Simulation summary

Q: What does PW91 give for orthorhombic Fe-Co-Ni compound FeCoNi2 [Cmmm]?
A: The density of states within about 0.2 eV of the Fermi energy is 0.783 states/eV per atom, the Fermi-surface average of vF is 3.217 10⁵ m/s, the spin polarization near EF is -60.10 % and the maximum atom-resolved spin moment is 2.720 Bohr magnetons.

Q: What does DFT-LDA give for monoclinic ordered Sn0.25Ge0.75O2 [C2/m] (+1% strain along the [001] axis, no transverse cell relaxation)?
A: The harmonic mean of the directional hole effective masses is 1.340 m0, the strain-induced change in total energy is 0.837 meV/atom and the uniaxial stress (+ tensile, − compressive) is 3.124 GPa.